Compound	Space group	Functional	Remark	Result
Hf₂TaWSi₂	P4̄m2, tetragonal	DFT (r2SCAN)	-	volume per atom 17.2 Å³ per atom
SrGeN₂	I4̄2d, tetragonal	DFT (r2SCAN)	without LO-TO splitting	ω_max(Γ) 782 cm^-1
ordered Mg₀.₂₅Cd₀.₂₅Hg₀.₅S	Pm, monoclinic	hybrid DFT (HSE06)	without LO-TO splitting	ω_max(Γ) 330 cm^-1
HfRuCoAl	F-43m	DFT (PBEsol)	-	volume per atom 14.1 Å³ per atom